Computed values

formula & symmetry & case & method & remark & result \\
\hline
gittinsite (CaZrSi$_{2}$O$_{7}$) & - & - & r2SCAN+rVV10 & - & shear modulus 66 GPa; Young's modulus 172 GPa \\
HgSnS3 & C2221 & - & hybrid DFT (HSE06) & - & calculated least direct gap 2.06 eV \\
Ag$_{2}$BeSiTe$_{4}$ & I$\bar{4}$, No. 82 & - & Boltzmann equation in r2SCAN+rVV10 & - & share of the lattice thermal conductivity that is tunnelling between modes at 300 K by the Boltzmann equation in r2SCAN 6.20 %; ratio of the best direction's lattice thermal conductivity to the worst's at 300 K by the Boltzmann equation in r2SCAN 1.19; lattice thermal conductivity in its worst direction at 300 K by the Boltzmann equation in r2SCAN 1.31 W/(m K); mean width of the phonons, as a share of their frequency, in r2SCAN with dispersion forces at 300 K 2.7 %; mean lattice thermal conductivity at 300 K by the Boltzmann equation in r2SCAN 1.48 W/(m K) \\
Mg3HgTe4 & I-42m & temperature: 900, bands: hse06, carriers: holes, doping: 19 & AMSET without the carriers' screening of phonons (r2SCAN's bands fitted to HSE06's, with spin-orbit coupling) & - & mobility of holes at 900 K by AMSET 6 cm²/(V s); mobility of holes at 900 K by AMSET along the second-best axis 6 cm²/(V s); share of polar phonons in the pure crystal's scattering of holes at 900 K 94 %; rate at which polar phonons scatter holes in the pure crystal at 900 K 326.5 per ps; mobility with 10¹⁹ holes per cm³ at 900 K by AMSET 5 cm²/(V s); conductivity with 10¹⁹ holes per cm³ at 900 K by AMSET 9 S/cm \\
LuTaN$_{2}$ & P6$_{3}$/mmc, No. 194 & - & DFT (r2SCAN) & - & magnetic moment 0.0 μB/atom \\
Fe$_{6}$GaTi$_{5}$O$_{18}$ & P1, No. 1 & - & r2SCAN+U & - & formation energy -2.5 eV/atom \\
K$_{2}$MoO$_{4}$ & C2/m, No. 12 & - & phonons at Γ and the response to a field (r2SCAN) & - & static permittivity, as AMSET was given it 7.2; polar phonon's effective energy 29 meV \\
TiS & P-6m2 & - & r2SCAN+rVV10 & - & width of the hyperbolic range of photon energy 0.00 eV; chroma C* 1; lightness L* 75; redness a* 0.00; yellowness b* -1; share of sunlight that a flat surface absorbs 50 % \\
NiPdSi2 & Pmc21 & - & linear response in r2SCAN & - & electron-phonon coupling λ in r2SCAN 0.31 \\
NaTaN$_{2}$ & R$\bar{3}$m, No. 166 & - & G0W0@r2SCAN, before the exciton & - & calculated band gap by G0W0, before the exciton 2.30 eV \\
LiErS$_{2}$ & R$\bar{3}$m, No. 166 & (0001) slab & DFT (r2SCAN) & 4f levels left out & ionization potential 4.9 eV \\
MgHgO$_{2}$ & R$\bar{3}$m, No. 166 & - & HSEsol & without LO-TO splitting & highest zone-center phonon 717 cm-1 \\